Simulation summary

1. TbLu3Fe4Si8 (Pm): r²SCAN E<sub>form</sub> -0.59 eV atom⁻¹
2. MgB<sub>2</sub>C<sub>2</sub> (Cmce, #64): HSE06 calculated bandgap energy 1.89 eV